Simulation summary

Formula  System  Functional  Remark  Result
amorphous InGaZnO4  O atom (neighbours Zn at 1.92 Å (which has 4 O), Ga at 1.94 Å (4 O), Zn at 1.96 Å (4 O); 2.64 Å from the defect) at an O vacancy holding one H (charge -1; as H on metal; the missing O was bonded to 2 Ga and 1 Zn; nearest metals Ga at 1.9 Å, Zn at 2.1 Å, Ga at 2.7 Å, Ga at 3.1 Å and Zn at 3.4 Å)  HSE06 on r2SCAN geometries  such values missed their lab check; a learned potential made the glass; it may ionize in a larger cell; metals trap two of the electrons, and in HSE06 such forms are almost never as stable as charge +1; the sign means little, as η is near 1  NQCC C_Q for ¹⁷O 3.77 MHz; EFG asymmetry parameter η 0.87
amorphous HfO2 with 6.7 OH per nm²  surface Hf atom (bonded to 6 O, and to N of the adsorbate; 3.3 Å below the adsorbate-free surface's top heavy atom) beside intact adsorbed NF3, coverage 0.84 per nm²  HSE06 ΔSCF on r2SCAN+rVV10 geometries  its lab check passed, but had no case like this; one small patch, and a learned potential made the glass; less sure for a transition metal in a compound  Hf 4f7/2 CLS relative to the substrate component 0.30 eV
α-cristobalite SiO2(101) with 4.9 single silanols per nm²  band of the Si-O stretch of OH bonded to Si (mixed with the motion of the slab's own bonds; the lower in wavenumber of 2 such; one mode per cell) at the reacting site after the step O-H* + Mo(NtBu)2(NMe2)2 → O-Mo(NtBu)2(NMe2)* + HNMe2, 1.6 nm² cell  r2SCAN+rVV10  the product may have lower forms  mean bond length ⟨r⟩ of the stretching bonds 1.633 Å; Cartesian force constant of the bonded pair projected onto the bond axis 25.5 eV/Å²; band composition (share of the assigned motion) 77 %
6-atom Co cluster on the clean buckled-dimer Si(100)-p(2×2) surface  putative global minimum, unreacted with the surface  r2SCAN+rVV10  this method missed its lab check; an atom lies within the surface; a larger cell may hold a lower, longer shape; rests on an intact structure that is metastable against reacting with the surface; the reference is hcp Co, though this method puts fcc lower  per-atom energy with the bulk metal as zero 0.66 eV